{"formula": "Rh2Co intermetallic", "case": "slab cut parallel to the (0001) plane, about 13 Å thick ({111} on the underlying cubic axes), with Ag for the outermost Rh", "xc": "HSE06", "work function [eV]": 4.80}